Crystal	Space group	Theory	Formation energy [eV per atom]
Sr2Y2Cu2O7	Ima2, #46	r²SCAN	-2.6
AlIrF6	R-3, #148	r²SCAN	-2.7
La5AgTi2O7S5	Pnma, #62	r²SCAN	-3.0
CeCrPO	P4/nmm	r²SCAN	-2.1
Ta2Nb2C3	C2/m, #12	r²SCAN	-0.7
Cs3Pb2F9	P-3m1, #164	r²SCAN	-2.6
Y3SbTe2	P-3m1, #164	r²SCAN+rVV10	-1.5
KCePdSe3	P2_1/m, #11	r²SCAN+rVV10	-1.4